Computed values

Crystal & Symmetry & Case & Method & Remark & Result \\
\hline
BaZnSbF & P4/nmm & on the lattice of SrZnSbF & PBEsol & - & mean NN distance 2.625 Å; average distance from the Ba site to its 4 nearest neighbors 2.579 Å \\
Na & Im-3m & -0.5% biaxial strain in the (110) plane & PBEsol & doubtful & mean NN distance 3.595 Å; shortest Na nearest-neighbour distance 3.595 Å; maximum distance from Na to its first-shell neighbors 3.621 Å \\